With harmonic transition-state theory on rev-vdW-DF2, we obtain for HCO* ⟶ CH* + O* at the Ni-terminated (100) facet of δ-phase Ni2Si (lattice constants b < a < c) (remark: this method missed its lab check on barriers) a log10 of the forward rate constant in s⁻¹ (200 °C) of 2.1, a log10 of the forward rate constant in s⁻¹ (300 °C) of 3.9, a log10 of the forward rate constant in s⁻¹ (400 °C) of 5.3 and a log10 of the backward rate constant in s⁻¹ (300 °C, per site at unit coverages) of 3.0.

Calculations on hydrogen displaced off-center from the aluminum lattice site in Al3Zr [I4/mmm] (D0_23-ordered, aluminum site at Wyckoff 4c) with PBEsol (remark: not checked against measurements) yield a formation energy relative to that of H's most stable site (extreme Al-rich limit, where a native defect costs no energy) of 1.71 eV, a formation energy relative to that of H's most stable site (extreme Zr-rich limit, where a native defect costs no energy) of 0.84 eV and a formation energy relative to that of H's most stable site (chemical potentials midway between their two extremes) of 1.27 eV.

Calculations on an O vacancy with 2 N in place of 2 O beside it near the interface of amorphous Al2O3 on amorphous InGaZnO4 (0.4 Å into the amorphous Al2O3 from interface 2) with HSE06 (remark: one site in one model; shallow levels aren't counted; a nearby site is lower; a lower state of another sort isn't counted; the defect moves or rebonds away from this site; includes a wider rearrangement of the stack) yield a stable charge with the Fermi level at the VBM of amorphous InGaZnO4 of 4 e and a stable charge with the Fermi level at the CBM of amorphous InGaZnO4 of 2 e.

Calculations on YCoGe2 [Cmcm] (structure optimized with r2SCAN, axes chosen so that b > a > c) with r²SCAN + Boltzmann transport with a constant mean free path (remark: this method missed its lab check; so anisotropic that a polycrystal's value can lie far from the mean) yield an ordinary weak-field Hall coefficient at 295 K (negative if electron-like) (field along a) of 3.13 ×10⁻¹⁰ m³/C, an ordinary weak-field Hall coefficient at 295 K (negative if electron-like) (field along b) of 0.408 ×10⁻¹⁰ m³/C, an ordinary weak-field Hall coefficient at 295 K (negative if electron-like) (field along c) of 1.59 ×10⁻¹⁰ m³/C and an ordinary weak-field Hall coefficient at 295 K (negative if electron-like) (averaged over directions) of 1.71 ×10⁻¹⁰ m³/C.

Calculations on a freestanding [111]-oriented nanowire, 0.56 nm in diameter, of Co [Fm-3m] (temperature 300 K, axial current flow, 14 atoms in the 1D unit cell) with r²SCAN on rescaled PBEsol geometries (remark: not checked against measurements; a lower magnetic state may have been missed) yield a ballistic conductance of 2.21 G₀, a ballistic conductance per cross-sectional area of 0.687 ×10¹⁵ S/m², a ratio to the bulk's ballistic conductance per area of 0.559, a ratio to the bulk's conductivity (at the same constant relaxation time) of 0.502 and a share of the ballistic conductance in the majority spin channel of 67 %.

With HSE06, we obtain for Sb on N's site in β-Si3N4 [P63/m] (charge -1, spin 1/2, on the N site with 3 Si at a mean 1.74 Å, about Cs symmetry, nucleus: Si with 3 N at 1.76 to 1.83 Å and 1 Sb at 2.36 Å, with the most spin) (remark: this charge is never the stable one; the isotropic part lacks core polarization) a principal ²⁹Si hyperfine value (smallest in size) of -438 MHz, a principal ²⁹Si hyperfine value (middle in size) of -445 MHz and a principal ²⁹Si hyperfine value (largest in size) of -536 MHz.

With a mean-field microkinetic model on r²SCAN+rVV10//rev-vdW-DF2 (worse than guessing on published processes), we obtain for the Mo(N(CH3)2)4/purge/H2/purge sequence for thermal ALD of Mo on Mo(321) (doses: 10 Pa for 2 s then 100 Pa for 10 s, with 5 s purges) (remark: this model missed its lab check; every site acts as a step edge in the model; the model has no sink for the precursor's carbon, so any that stays limits growth; saturation is unsure, as dense layers rebuild the surface; no growth of Mo, with solid C favoured; that may be false, as this functional puts deposition too far uphill) a net Mo growth per cycle (100 °C) of 0.00 atoms/nm² and a net Mo growth per cycle (300 °C) of 0.021 atoms/nm².

Calculations on an isolated neutral Ar–Nb atom pair (for the lowest-energy unrestricted determinant found) with scalar-relativistic r²SCAN yield an expectation value of S² (2 Å apart) of 8.75, an expectation value of S² (2.2 Å apart) of 8.75, an expectation value of S² (2.4 Å apart) of 8.75, an expectation value of S² (2.6 Å apart) of 8.75 and an expectation value of S² (2.8 Å apart) of 8.75.

Calculations on the gas-phase reaction Nb(NMe2)5 + NH3 → Nb(NH2)(NMe2)4 + HNMe2 with ωB97M(2)//PBE0-D3(BJ) (remark: not checked against measurements) yield a reaction enthalpy at 298 K of 1.2 kJ/mol.

With B2GP-PLYP-D3(BJ)//ωB97X-D3(BJ), we obtain for the gas-phase dissociative electron attachment e⁻ + HCNH → NH⁻ + CH (parent molecule: iminomethyl radical) (remark: not checked against measurements) a thermochemical threshold energy at 0 K of 6.72 eV.

Calculations on a freestanding (111)-oriented film of cubic ZrO2 (P-43m, 5 cation layers thick) (at -6% biaxial strain, bare, held to its symmetry) with r²SCAN on r²SCAN+rVV10 geometries (remark: not checked against measurements) yield an energy of the equally strained crystal that it was cut from relative to the bulk monoclinic (P21/c) phase without strain of 291.6 meV per cation.

With PBE0-D3(BJ)//ωB97X-D3(BJ), we obtain for the gas-phase dissociative electron attachment e⁻ + InMeCl2 → InCl2⁻ + CH3 (remark: not checked against measurements) a thermochemical threshold energy at 0 K of -0.64 eV.

With r²SCAN+rVV10, we obtain for rutile TiO2 with 1 Mg for Ti and 1 O vacancy in 8 formula units (lowest arrangement found, stress-free, space group Cm, the ideal rutile cell's axes a ≤ b) (remark: this method missed its lab check; undoped rutile TiO2 comes out much too soft) a soft-mode frequency along a of 90 cm-1, a soft-mode frequency along b of 90 cm-1, a soft-mode frequency along c of 116 cm-1, a soft-mode share of the ionic permittivity along a of 0.12, a soft-mode share of the ionic permittivity along b of 0.12 and a soft-mode share of the ionic permittivity along c of 0.30.

Calculations on a Sn_Hf center in monoclinic HfO2 [P21/c] (total spin moment of 1 μB in the -1 charge state and 0 μB in the -2 charge state) with HISS (remark: one charge is never the lowest (negative U); the host also self-traps holes; such values missed their lab check) yield an emission width at 0 K (hole capture at charge -2) of 0.60 eV.

With r2SCAN, we obtain for an added Cl atom (bonded to 1 Ti at 2.39 Å and 2 Zr at 2.47 to 2.70 Å; 2.1 Å into the monoclinic ZrO2(010) from the electrode's outer plane) at Cl on O's site (2.1 Å into the monoclinic ZrO2(010) from the electrode's outer plane) in a stack of monoclinic ZrO2(010) between TiN(001) electrodes with 5.5 more O per nm² (remark: one small model of the interface) a Bader charge of Cl (ground state) of -0.69 e and a gain of electrons on the atom with a core hole (in the bands within about 1 eV of the Fermi level) of 0.00.

With r²SCAN+rVV10//rev-vdW-DF2, we obtain for the reaction SiCl* → Cl* + Si* on Ru/Si-terminated CsCl-type RuSi(110) (remark: not checked against measurements) a reaction energy (each species adsorbed separately) of 0.86 eV.